First-principles data

PBEsol predicts that monoclinic La$_{8}$P$_{4}$Se$_{2}$S (C2/m, no. 12) (-0.8% [010] uniaxial strain) has a density of states within about 0.4 eV of the Fermi energy of 0.586 states/eV per atom, an elastic strain energy of 0.908 meV/atom and a uniaxial stress (tension positive) of -1.319 GPa.

r²SCAN predicts that Ba2IrScO6 (I4/mmm) has a density of states within about 0.4 eV of the Fermi energy of 0.290 states/eV per atom, an electron spin polarization in an energy window around E$_{F}$ of -83.79 % and a maximum site-projected spin moment of 1.116 μ_B.

r²SCAN gives Nb3Ru6AlNi2 (Immm) a density of states within about 0.4 eV of the Fermi energy of 1.044 states/eV per atom.

r²SCAN predicts that orthorhombic AgAu$_{2}$Al$_{3}$In (Amm2, no. 38) (lattice fixed to that of AgCu$_{2}$Al$_{3}$In) has a density of states within about 0.4 eV of the Fermi energy of 0.334 states/eV per atom.

r2SCAN+D3(BJ) predicts that V8O15 (P-1) has a density of states within about 0.4 eV of the Fermi energy of 0.401 states/eV per atom, an electron spin polarization in an energy window around E$_{F}$ of 99.81 % and a maximum site-projected spin moment of 1.202 μ_B.

LDA predicts that trigonal Ga$_{3}$In$_{2}$SbN$_{3}$As$_{3}$ (P31m, no. 157) has a density of states within about 0.4 eV of the Fermi energy of 0.284 states/eV per atom.

rev-vdW-DF2 gives monoclinic TaWMo$_{2}$S$_{8}$ (Cm, no. 8) (biaxially strained by -3.6% in the (100) plane, cell otherwise fixed) a density of states within about 0.4 eV of the Fermi energy of 0.315 states/eV per atom, an elastic strain energy of 43.98 meV/atom and a half-trace of the in-plane stress tensor (compression negative) of -11.36 GPa.

PBEsol predicts that cubic Ca$_{6}$CrSO$_{7}$ (F-43m, no. 216) (remark: doubtful: the average over energy may be far from the value at the Fermi level itself, and can even change the other way) has a density of states within about 0.4 eV of the Fermi energy of 0.272 states/eV per atom.

r²SCAN gives VMo3S7Se (P3m1) (on the lattice of TaMo3S7Se) a density of states within about 0.4 eV of the Fermi energy of 0.113 states/eV per atom, an electron spin polarization in an energy window around E$_{F}$ of -37.44 % and a maximum site-projected spin moment of 0.981 μ_B.

optB88-vdW gives Ba5YC6 (C2/m) (-1.5% uniaxial strain along [010]) a density of states within about 0.4 eV of the Fermi energy of 1.130 states/eV per atom.

r²SCAN gives ZrTi5S8 (Cmmm) a density of states within about 0.4 eV of the Fermi energy of 0.717 states/eV per atom.

r²SCAN gives Y8AsP3Sb4 (I4/mmm) a density of states within about 0.4 eV of the Fermi energy of 0.100 states/eV per atom.

AM05 gives orthorhombic Ta$_{5}$WSi$_{8}$ (Amm2, no. 38) a density of states within about 0.4 eV of the Fermi energy of 0.395 states/eV per atom.

vdW-DF2 gives monoclinic MnNi$_{10}$ (C2/m, no. 12) (+1.2% [010] uniaxial strain) a density of states within about 0.4 eV of the Fermi energy of 1.464 states/eV per atom, an electron spin polarization in an energy window around E$_{F}$ of -30.54 % and a maximum site-projected spin moment of 2.930 μ_B.

vdW-DF gives C24H12Cl4N4O2S8 (P-1) (at 2 GPa) a density of states within about 0.4 eV of the Fermi energy of 0.073 states/eV per atom.

PBEsol gives cubic Cs$_{2}$PbCrCl$_{6}$ (Fm-3m, no. 225) (ferromagnetic order) a density of states within about 0.4 eV of the Fermi energy of 0.202 states/eV per atom, an electron spin polarization in an energy window around E$_{F}$ of 100 %, a maximum site-projected spin moment of 3.507 μ_B, a polycrystalline shear modulus in the Voigt-Reuss-Hill approximation of 13.69 GPa, a Young's modulus E in the Hill approximation of 36.00 GPa and a stiffness matrix element C11 of 62.15 GPa.

PBEsol predicts that ScTiCu4In2 (I4mm) has a density of states within about 0.4 eV of the Fermi energy of 0.658 states/eV per atom and an energy measured from that of the P4/mmm ordering with an unlike-pair fraction of 100% of 139.9 meV/atom.

LDA (VWN) gives rhombohedral UAu$_{2}$Sn (R-3m, no. 166) a density of states within about 0.4 eV of the Fermi energy of 1.881 states/eV per atom and a maximum site-projected spin moment of 1.979 μ_B.

HSE03+SOC predicts that BaLuP2O8 (P-3m1) (+2% biaxial strain in the (0001) plane) has a density of states within about 0.4 eV of the Fermi energy of 0.685 states/eV per atom, an elastic strain energy of 5.462 meV/atom and a half-trace of the in-plane stress tensor (compression negative) of 2.774 GPa.

HSE06 gives orthorhombic HfIrSn (Pnma, no. 62) a density of states within about 0.4 eV of the Fermi energy of 0.360 states/eV per atom.

rev-vdW-DF2 predicts that monoclinic RuS$_{4}$ (C2/c, no. 15) has a density of states within about 0.4 eV of the Fermi energy of 0.673 states/eV per atom.

PBEsol predicts that Mg4La2NdPd4 (Immm) (remark: doubtful: the run may have ended in a false, metastable or unconverged electronic or spin state) has a density of states within about 0.4 eV of the Fermi energy of 1.378 states/eV per atom and an electron spin polarization in an energy window around E$_{F}$ of 59.11 %.

N12 gives trigonal ZrMo$_{3}$S$_{7}$Te (P3m1, no. 156) a density of states within about 0.4 eV of the Fermi energy of 0.193 states/eV per atom.

mBEEF predicts that orthorhombic MnSn$_{6}$ (Cmcm, no. 63) has a density of states within about 0.4 eV of the Fermi energy of 0.542 states/eV per atom, an electron spin polarization in an energy window around E$_{F}$ of -9.92 % and a maximum site-projected spin moment of 3.780 μ_B.

MS-PBEl gives Fe3Pt2Pd (P4/mmm) (spins up-up-down) a density of states within about 0.4 eV of the Fermi energy of 0.868 states/eV per atom, an electron spin polarization in an energy window around E$_{F}$ of -20.34 %, a maximum site-projected spin moment of 3.084 μ_B and an energy relative to the FM-initialized state of 143.8 meV per Fe atom.

SCAN+rVV10 predicts that monoclinic Au$_{2}$InPd$_{7}$Sn$_{2}$ (Cm, no. 8) has a density of states within about 0.4 eV of the Fermi energy of 0.416 states/eV per atom.

vdW-DF2 predicts that trigonal Ga$_{2}$SbNAs$_{2}$ (P3m1, no. 156) (lattice fixed to that of Ga$_{2}$AlNAs$_{2}$) has a density of states within about 0.4 eV of the Fermi energy of 0.407 states/eV per atom.

vdW-DF2 predicts that Na3Cu3Zn2NiO6 (P31m) has a density of states within about 0.4 eV of the Fermi energy of 0.406 states/eV per atom, an electron spin polarization in an energy window around E$_{F}$ of -44.61 % and a maximum site-projected spin moment of 1.301 μ_B.

HSE12s predicts that orthorhombic VPtGa (Cmcm, no. 63) has a density of states within about 0.4 eV of the Fermi energy of 0.261 states/eV per atom and a maximum site-projected spin moment of 2.312 μ_B.

r²SCAN predicts that tetragonal BaW$_{7}$O$_{9}$ (P4/mmm, no. 123) has a density of states within about 0.4 eV of the Fermi energy of 0.538 states/eV per atom.

r²SCAN gives rhombohedral ordered In$_{1.25}$Ga$_{0.75}$NAs (R3m, no. 160) a density of states within about 0.4 eV of the Fermi energy of 0.081 states/eV per atom.

HLE17 predicts that tetragonal TiFeCoSi (P4$_{2}$22, no. 93) (remark: doubtful) has a density of states within about 0.4 eV of the Fermi energy of 0.522 states/eV per atom, an electron spin polarization in an energy window around E$_{F}$ of 21.94 % and a maximum site-projected spin moment of 1.342 μ_B.